Compound & Space group & System & Theory & Remark & Ionization energy [eV] & experiment \\
\hline
InAlS$_3$ & P6$_3$/mmc & (10-10) facet, film thickness 10.2 Å & LDA & - & 5.9 & - \\
GeSb$_2$Te$_4$ & R3m & atomically thin sheet, 1L & rVV10 & doubtful & 5.3 & - \\
CdHgSSe & R3m & (11-20) facet, film thickness 4.2 Å & HSE06 & - & 6.1 & - \\
Ga$_2$AlSb$_3$ & I-4m2 & (1 0 0) facet, film thickness 6.6 Å & r²SCAN & - & 4.9 & - \\
NaYF$_4$ & R-3m & (11-20) facet, film thickness 5.9 Å & PBE0@PBE & - & 10.3 & - \\
CuPt-ordered Ga$_2$PAs & R3m & (11-20) facet, film thickness 8.0 Å & r²SCAN & - & 5.4 & - \\
GeSiN$_2$O & P2$_1$ & (1 0 0) facet, film thickness 9.6 Å & PBE & - & 6.9 & - \\
PbSnI$_4$ & - & atomically thin sheet & PBEsol & - & 5.9 & - \\
MgZn$_2$O$_3$ & Imm2 & (0 1 0) facet, film thickness 19.6 Å & PBE & - & 6.1 & - \\
Bi$_2$Sb$_2$S$_3$Te$_3$ & Cm & (0 1 0) facet, film thickness 6.2 Å & HSE06 & doubtful: the cell's symmetry or starting geometry may have kept it from a lower structure & 5.1 & - \\
In$_2$SeS & P6$_3$mc & atomically thin sheet, 3 layers thick & PBE+D3(BJ) & doubtful & 5.5 & - \\
GaAl4P5 & R3m & (11-20) surface, 7.8 Å film & PBE & - & 5.7 & - \\
ZnSiN$_2$ & R3m & (11-20) facet, film thickness 6.1 Å & vdW-DF-cx & - & 5.6 & - \\
HfZrO$_4$ & P-42$_1$m & (0 0 1) facet, film thickness 12.9 Å & PBE & - & 5.7 & - \\
Tl$_2$SnCl$_6$ & Fm-3m & (1 1 1) facet, film thickness 11.9 Å & PBE & - & 7.4 & - \\
α-quartz SiO2 & P3221 & (0001) surface, 7.4 Å film & LAK & - & 8.8 & SiO2 (amorphous): ionisation energy 9.4 eV \\
tetragonal GaNaTe2 & I4/mcm & (101) surface, 15.5 Å film & LDA & - & 5.0 & - \\
InGaSe2 & Cm & sheet, 2 layers & HSE03 & - & 5.9 & - \\
Ta$_2$O$_5$ & Pmmn & (0 1 0) facet, film thickness 19.7 Å & revTPSS & - & 5.6 & - \\
MgPbO$_3$ & R3c & (11-20) facet, film thickness 10.8 Å & SCAN & - & 7.3 & - \\
BaCaF$_4$ & R-3m & (11-20) facet, film thickness 10.3 Å & PBEsol & - & 6.3 & - \\
SnPtSe4 & - & sheet, under -2% of biaxial strain in its plane & PBEsol & - & 5.3 & - \\
In$_3$AlGaAs$_5$ & Cm & (0 1 0) facet, film thickness 6.3 Å & PBE & - & 5.0 & - \\
In$_5$P$_3$Sb$_2$ & R3m & (11-20) facet, film thickness 6.5 Å & PBE+D3(BJ) & - & 5.0 & - \\